r²SCAN+rVV10 predicts that CaInTe₂ (P4/mmm, tetragonal) has an average net Bader charge per Ca atom of 1.47 e, an average net Bader charge per In atom of 0.67 e and an average net Bader charge per Te atom of -1.07 e.

r²SCAN gives Ga₂Rh₄ScV (P4/mmm, tetragonal) an average vanadium spin moment with its induced spin polarisation included of 1.79 μ_B.